DFT results

compound; space group; functional; result
InGa4S5; Pnnm; r2SCAN+rVV10; E_f -0.74 eV/atom
copper indium oxide (CuIn8O8); #225; r2SCAN, from the optical spectrum; free-carrier plasma energy 2.50 eV
strontium niobium oxide (Sr2NbO4); #139; r2SCAN+rVV10; "width of the transparency window above the lowest plasmon 2.61 eV; hyperbolic bandwidth 0.55 eV; chroma 5; L* 31; redness (a*) -3; b* -4"
Ba-Sn compound BaSn3; #194; r2SCAN meta-GGA; "crystallographic density Dx 6.34 g cm⁻³; energy relative to competing phases 28 meV per atom; crystal binding energy relative to isolated atoms 3.45 eV/atom; density of states at the Fermi level 0.40 per eV per atom"